First-principles data

PBEsol on rescaled r2SCAN geometries run on Ru (space group P63/mmc), Ta-O pair (Ta on Ru's site and interstitial O), 96-site supercell, 1.94 Å apart, sharing no host neighbours, O beside 3 Ru (remark: not checked against measurements) finished: binding energy Eb (positive values indicate an attractive interaction) = 0.572 eV